DFT results

Cu$_{3}$AlS$_{4}$ in I$\bar{4}$2m, tetragonal; GGA-PBEsol; formation energy -0.54 eV per atom
CaMgSe$_{2}$ in R$\bar{3}$m, rhombohedral; MS2 (remark: doubtful: it includes the strain energy of another functional's geometry); formation energy -1.73 eV per atom